First-principles data

At the DD-PBE0 on HSE06 geometries level, the aluminum-carbon pair (Al_{Zr}–C_{O}) in monoclinic zirconium oxide (charge +2, spin 1/2, on the O site with 3 Zr at a mean 2.09 Å, about C1 symmetry, nucleus: Zr with 6 O at 2.02 to 2.29 Å and 1 C at 2.63 Å, 2.63 Å from the atom with the most spin) shows a ⁹¹Zr quadrupole coupling constant C_Q of 51.7 MHz and a spin density integrated over the atom's Voronoi cell of 0.120 electrons.
According to DD-PBE0 on HSE06 geometries, the aluminum-hydrogen pair (Al_{Zr}–H_{i}) in HfZrO4 (HZO) (space group Pc, No. 7) (polar orthorhombic phase, Hf and Zr in alternate (001) planes, charge -1, spin 1/2, about C1 symmetry, nucleus: Zr with 7 O at 2.09 to 2.48 Å, with the most spin) (remark: not checked against measurements; this charge is never the stable one) has a ⁹¹Zr quadrupole coupling constant C_Q of 20.9 MHz.